{"formula": "tetragonal ZnMgO2", "sg": "P-4m2, tetragonal", "case": "neutral V_{Mg}, relative to the pure elements, supercell of 32 atoms", "xc": "DFT-LDA", "ΔEf [eV]": 8.86}
{"formula": "monoclinic CuW2Ti2", "sg": "Cm, monoclinic", "case": "neutral V_{W} (site 2 of 2), relative to the pure elements, supercell of 25 atoms", "xc": "r2SCAN meta-GGA", "remark": "doubtful: it includes the strain energy of another functional's geometry", "ΔEf [eV]": 1.87}
{"formula": "W4SSe7", "sg": "Pm", "case": "neutral Se vacancy (site 3 of 7), 24-atom cell, from the pure elements", "xc": "PET-OMat-S (machine-learned potential)", "remark": "doubtful: it includes the strain energy of another functional's geometry", "ΔEf [eV]": 2.86}
{"formula": "tetragonal PdPtSi", "sg": "I-4m2, tetragonal", "case": "neutral V_{Pd}, relative to the pure elements, supercell of 24 atoms", "xc": "PET-MAD-S 1.6 (machine-learned potential)", "remark": "doubtful", "ΔEf [eV]": 1.39}
{"formula": "cubic TiZrBa2O6", "sg": "Fm-3m, cubic", "case": "neutral Ba_{i}, relative to the pure elements, supercell of 30 atoms", "xc": "r2SCAN meta-GGA", "remark": "doubtful: it includes the strain energy of another functional's geometry", "ΔEf [eV]": 11.61}
{"formula": "triclinic Sb4SeTe5", "sg": "P1, triclinic", "case": "neutral V_{Te} (site 4 of 5), relative to the pure elements, supercell of 30 atoms", "xc": "PBE+D3(BJ)", "ΔEf [eV]": 1.49}
{"formula": "trigonal WN", "sg": "P3m1, trigonal", "case": "neutral V_{N}, 36-atom cell, N-rich growth conditions", "xc": "DFT (PBEsol)", "ΔEf [eV]": 1.67}
{"formula": "tetragonal SnTe2", "sg": "I4_1/amd, tetragonal", "case": "neutral Cu_{i}, 24-atom cell, Sn-rich growth conditions", "xc": "DFT (PBEsol)", "ΔEf [eV]": -0.18}
{"formula": "InGaAl2N4", "sg": "I-4", "case": "neutral Ga-on-In antisite, 32-atom cell, from the pure elements", "xc": "PET-OMat-S (machine-learned potential)", "ΔEf [eV]": -1.09}
{"formula": "trigonal Zn3MgS2Se2", "sg": "P3m1, trigonal", "case": "neutral V_{Se} (next to 3 Mg and 1 Zn), relative to the pure elements, supercell of 32 atoms", "xc": "DFT (PBE)", "ΔEf [eV]": 3.43}
{"formula": "monoclinic AlB5As6", "sg": "Pm, monoclinic", "case": "neutral V_{As} (site 4 of 6), relative to the pure elements, supercell of 24 atoms", "xc": "DFT (PBEsol)", "remark": "doubtful", "ΔEf [eV]": 1.94}
{"formula": "HfZrNb2O8", "sg": "Pmm2", "case": "neutral Nb vacancy, 24-atom cell, from the pure elements", "xc": "DFT (PBEsol)", "ΔEf [eV]": 2.85}